DFT results

Sr3Rh6As5 (Pmmn) by r²SCAN -> V/N 19 Å^3/atom
WMn2B4 (Immm) by r²SCAN -> rigidity modulus 210 GPa, Young's modulus 502 GPa, transverse contraction ratio 0.19, theoretical density 9.37 g/cc, modulus of hydrostatic compression 273 GPa, universal elastic anisotropy (AU) 0.04
Cs3OCl (Pnma) by r²SCAN+rVV10 -> theoretical direct band gap 2.32 eV
RbPbCo2Cl8 (R-3) by r²SCAN+U+rVV10 -> average Bader charge of Rb 0.89 e, average Bader charge of Pb 1.43 e, average Bader charge of Co 1.25 e, average Bader charge of Cl -0.60 e